[r2SCAN+rVV10] a Si dangling bond (backed by two N and one O) near the interface of Si2N2O on Si(001), 3.5 Å into the amorphous Si2N2O from interface 1, total charge 0, reaction: Si• + HF → Si-F + H (remark: one path at one site in one model; an end point may not be fully relaxed; not checked against measurements): E(separated products) − E(separated reactants) = -0.83 eV
[LC-ωPBE] threefold-coordinated Si with back bonds to one Ge, one O and one Si near the interface of HfO2/SiO2 on Si-strained Si0.5Ge0.5(001), 0.4 Å into the Si0.5Ge0.5 from interface 4, the lower (001) face of Si0.5Ge0.5 against SiO2, total charge 0, reaction: Si• + H2 → Si-H + H (remark: one path at one site in one model; the same calculation in HSE06 missed its lab check): E(separated products) − E(separated reactants) = 0.77 eV
[HSE06 hybrid DFT] a Ge dangling bond (backed by two Ge and one Si) near the interface of SiO2 on relaxed Si0.25Ge0.75(001), 0.5 Å into the Si0.25Ge0.75 from interface 2, total charge 0, reaction: Ge• + HCl → Ge-Cl + H (remark: one path at one site in one model; an end point may not be fully relaxed; not checked against measurements): E(separated products) − E(separated reactants) = 1.28 eV
[r2SCAN+rVV10] Si3≡Si• dangling bond near the HfO2/Si(001) interface, 0.7 Å into the Si from interface 2, the lower (001) face of Si against HfO2, total charge 0, reaction: Si• + HCl → Si-Cl + H (remark: one path at one site in one model; not checked against measurements): E(separated products) − E(separated reactants) = 0.12 eV
[r2SCAN+rVV10] a Si dangling bond (backed by three C) near the interface of Al2O3 on 4H-SiC(0001), 0.9 Å into the 4H-SiC from interface 1, the Si face, (0001), of 4H-SiC against Al2O3, total charge 0, reaction: Si• + H2 → Si-H + H (remark: one path at one site in one model; the same calculation in HSE06 missed its lab check): E(separated products) − E(separated reactants) = 0.87 eV
[LC-ωPBE] Ge•(Si₂Ge) dangling bond near the relaxed Si0.75Ge0.25(001)/SiO2 boundary, 1.4 Å into the Si0.75Ge0.25 from interface 1, total charge 0, reaction: Ge• + HF → Ge-F + H (remark: one path at one site in one model; not checked against measurements): E(separated products) − E(separated reactants) = 1.29 eV
[HSE06 hybrid DFT] near-interface Si dangling-bond defect backed by one Si and two O in SiO2 on Si(111), 1.4 Å into the amorphous SiO2 from interface 1, total charge 0, reaction: Si• + HCl → Si-Cl + H (remark: one path at one site in one model; an end point may not be fully relaxed; not checked against measurements): E(separated products) − E(separated reactants) = 0.04 eV
[r2SCAN meta-GGA] Ge dangling bond backed by two O and one Ge near the GeO2/Ge(001) interface (model 2), 1.1 Å into the amorphous GeO2 from interface 1, total charge 0, reaction: Ge• + HCl → Ge-Cl + H (remark: one path at one site in one model; may include a change elsewhere in the stack; not checked against measurements): E(separated products) − E(separated reactants) = 1.18 eV
[r2SCAN meta-GGA] Si3≡Si• dangling bond near the HfSiO4/Si(001) interface, 0.6 Å into the Si from interface 1, the upper (001) face of Si against HfSiO4, total charge 0, reaction: Si• + HF → Si-F + H (remark: one path at one site in one model; not checked against measurements): E(separated products) − E(separated reactants) = 0.41 eV
[HISS] Si dangling bond back-bonded to three C atoms near the SiO2/4H-SiC(1-100) interface, 0.2 Å into the 4H-SiC from interface 1, total charge 0, reaction: Si• + HF → Si-F + H (remark: one path at one site in one model; not checked against measurements): E(separated products) − E(separated reactants) = -0.55 eV
[RPBE] dangling bond on a silicon atom with two Si and one O nearest neighbors, in the vicinity of the Al2O3/Si(001) interface, 0.6 Å into the Si from interface 2, the lower (001) face of Si against Al2O3, total charge 0, reaction: Si• + HF → Si-F + H (remark: one path at one site in one model; an end point may not be fully relaxed; not checked against measurements): E(separated products) − E(separated reactants) = 0.22 eV
[RPBE] Ge•(Si₂Ge) dangling bond near the relaxed Si0.5Ge0.5(001)/SiO2 boundary, 0.5 Å into the Si0.5Ge0.5 from interface 2, total charge 0, reaction: Ge• + HCl → Ge-Cl + H (remark: one path at one site in one model; not checked against measurements): E(separated products) − E(separated reactants) = 1.78 eV